First-principles data

HSE06@PBE gives TaSbO5 [P2/m] a calculated min. direct gap of 3.439 eV. rSCAN gives Ga6AsSb5 [Cm] (remark: doubtful: the gap is so narrow that the bands may be crossed or inverted) a calculated min. direct gap of 0.112 eV.